Simulation summary

the gas-phase reaction Zr(OMe)4 + HF → ZrF(OMe)3 + MeOH | ωB97M(2)//PBE0-D3(BJ) (remark: not checked against measurements; the reactants first form a complex; the barrier from the reactants' complex may be much higher) | activation enthalpy at 298 K (one step, from separated reactants): -40.4 kJ/mol
gas-phase reaction Ru(C6H6) + Si(NH2)4 → RuH(NHSi(NH2)3)(C6H6), second reactant: a molecular model of an amino group; surface modeled: silicon nitride | r²SCAN-D4//ωB97X-D3(BJ) (ωB97X-V for some structures) (remark: not checked against measurements; another of the model's groups binds in the highest saddle, which may lie too low) | activation enthalpy at 298 K (from separated reactants, singlet path): -110.8 kJ/mol
gas-phase reaction CH3CH2OH → C2H4 + H2O | ωB97M-V//PBE0-D3(BJ) (remark: this method missed its lab check on main-group barriers) | activation enthalpy at 298 K (one step): 268.1 kJ/mol
gas-phase reaction GaH2(NiPr2) → GaH3 + iPrN=CMe2 | r²SCAN-D4//PBE0-D3(BJ) (remark: not checked against measurements; the saddle lies below the separated products) | activation enthalpy at 298 K (one step): 114.9 kJ/mol
the gas-phase reaction SiBr4 + H2O → SiBr3(OH) + HBr | PBE0-D3(BJ) (remark: not checked against measurements; the barrier from the reactants' complex may be much higher) | activation enthalpy at 298 K (one step, from separated reactants): 73.7 kJ/mol | activation entropy at 298 K and 1 bar (one step, from separated reactants): -137 J/(mol K)
the gas-phase addition MoO2I2 + HCl → MoO(OH)ClI2 | PW6B95-D3(BJ)//ωB97X-D3(BJ) (remark: not checked against measurements; part of the path wasn't followed, so the barrier may be higher) | activation enthalpy at 298 K (from separated reactants, singlet path): 51.0 kJ/mol
gas-phase reaction SiCl3(CH2CH2CH3) + SiF(OH)(OSiH3)2 → SiCl2(CH2CH2CH3)(OSiF(OSiH3)2) + HCl, second reactant: a molecular model of a silanol beside a fluoride; surface modeled: silica | ωB97M-V//ωB97X-D3(BJ) (remark: not checked against measurements; part of the path wasn't followed, so the barrier may be higher) | activation enthalpy at 298 K (from separated reactants, singlet path): 54.3 kJ/mol
the gas-phase reaction SiHMe3 + NH3 → SiMe3(NH2) + H2 | ωB97M(2)//PBE0-D3(BJ) (remark: not checked against measurements; the barrier from the reactants' complex may be much higher) | activation enthalpy at 298 K (one step, from separated reactants): 180.2 kJ/mol
homogeneous gas reaction in which Ru(CH₂CHCHCH₂)(CO)₂ oxidatively adds Si₂H₆ to afford Ru(CH₂CHCHCH₂)(SiH₃)₂(CO)₂ | r²SCAN-D4//ωB97X-D3(BJ) (remark: the same calculation in ωB97M-V missed its lab check on activation energies) | activation enthalpy at 298 K (from separated reactants, singlet path): -27.5 kJ/mol
gas-phase reaction Zn(OtBu)2 + HF → ZnF(OtBu) + tBuOH | r²SCAN-D4//PBE0-D3(BJ) (remark: not checked against measurements; the saddle lies below the separated products; the reactants first form a complex; the barrier from the reactants' complex may be much higher) | activation enthalpy at 298 K (one step, from separated reactants): -61.5 kJ/mol
gas-phase protolysis IrCp(CO)2 + HCOOH → Ir(HCOO)(CO)2 + CpH | r²SCAN-D4//ωB97X-D3(BJ) (remark: the same calculation in ωB97M-V missed its lab check on activation energies; part of the path wasn't followed, so the barrier may be higher) | activation enthalpy at 298 K (from separated reactants, singlet path): 58.3 kJ/mol
the gas-phase insertion PtCl2(CO)2 + SiF2 → Pt(SiClF2)Cl(CO)2 | r²SCAN-D4//ωB97X-D3(BJ) (remark: the same calculation in ωB97M-V missed its lab check on activation energies; a lower saddle may exist) | activation enthalpy at 298 K (from separated reactants, singlet path): -27.4 kJ/mol
the gas-phase reaction Hf(NMe2)3(OiPr) → Hf(NMe2)3(OH) + propene | PBE0-D3(BJ) (remark: not checked against measurements) | activation enthalpy at 298 K (one step): 264.4 kJ/mol | activation entropy at 298 K and 1 bar (one step): 2 J/(mol K)
gas-phase reaction SnH3(OiPr) → SnH3(OH) + propene | PBE0-D3(BJ) (remark: not checked against measurements) | activation enthalpy at 298 K (one step): 243.4 kJ/mol | activation entropy at 298 K and 1 bar (one step): 9 J/(mol K)
gas-phase reaction Zr(NEt2)4 + HF → ZrF(NEt2)3 + HNEt2 | PBE0-D3(BJ) (remark: not checked against measurements; the reactants first form a complex; the barrier from the reactants' complex may be much higher) | activation enthalpy at 298 K (one step, from separated reactants): -46.8 kJ/mol | activation entropy at 298 K and 1 bar (one step, from separated reactants): -158 J/(mol K)
gas-phase reaction WOF4 + H2 → W(O)HF3 + HF | CCSD(T)//PBE0-D3(BJ) (remark: not checked against measurements) | activation enthalpy at 298 K (one step, from separated reactants): 164.4 kJ/mol
gas-phase reaction Hf(OMe)3(OEt) → HfH(OMe)3 + MeCHO | r²SCAN-D4//ωB97M-V (remark: not checked against measurements; the saddle lies below the separated products) | activation enthalpy at 298 K (one step): 193.9 kJ/mol
gas-phase reaction CH3C(O)OH + Si(CH3)(OSiH3)3 → CH4 + Si(OSiH3)3(OC(O)(CH3)), second reactant: a molecular model of a methyl; surface modeled: a low-k organosilicate | PBE0-D3(BJ)//ωB97X-D3(BJ) (remark: not checked against measurements) | activation enthalpy at 298 K (from separated reactants, singlet path): 133.8 kJ/mol
gas-phase reaction Mo(NMe2)5 → MoH(NMe2)4 + MeN=CH2 | ωB97M(2)//PBE0-D3(BJ) (remark: not checked against measurements; the saddle lies below the separated products) | activation enthalpy at 298 K (one step): 126.6 kJ/mol
gas-phase reaction HCl + SiH(OSiH3)3 → H2 + SiCl(OSiH3)3, second reactant: a molecular model of a hydride; surface modeled: silica | PBE0-D3(BJ)//ωB97X-D3(BJ) (remark: not checked against measurements) | activation enthalpy at 298 K (from separated reactants, singlet path): 117.7 kJ/mol
gas-phase reaction TiCp2Me2 + H2 → TiCp2HMe + CH4 | CCSD(T)//ωB97M-V (remark: not checked against measurements) | activation enthalpy at 298 K (one step, from separated reactants): 86.1 kJ/mol
gas-phase reaction AlMe2(OiPr) + H2O → AlMe2(OH) + iPrOH | ωB97M-V//PBE0-D3(BJ) (remark: not checked against measurements; the saddle lies below the separated products; the reactants first form a complex; the barrier from the reactants' complex may be much higher) | activation enthalpy at 298 K (one step, from separated reactants): -56.5 kJ/mol | Gibbs energy of activation at 298 K and 1 bar (one step, from separated reactants): -7 kJ/mol | Gibbs energy of activation at 500 K and 1 bar (one step, from separated reactants): 26 kJ/mol | Gibbs energy of activation at 700 K and 1 bar (one step, from separated reactants): 58 kJ/mol
gas-phase reaction Ni(Me-amd)2 → NiH(Me-amd) + CH3NC(CH3)NCH2, Me-amd: N,N'-dimethylacetamidinate | ωB97M(2)//ωB97M-V (remark: the same calculation in ωB97M-V missed its lab check on main-group barriers; the saddle lies below the separated products; a bond opens before this saddle, over an unknown barrier; the products need a change of spin) | activation enthalpy at 298 K (one step): 115.5 kJ/mol
the gas-phase reaction Al(N(CH3)2)2(acac) → Al(CH3C(O)CHC(CH2)O)(N(CH3)2) + HN(CH3)2, acac: acetylacetonate | r²SCAN-D4//PBE0-D3(BJ) (remark: the same calculation in ωB97M-V missed its lab check on main-group barriers; the saddle lies below the separated products) | activation enthalpy at 298 K (one step): 111.5 kJ/mol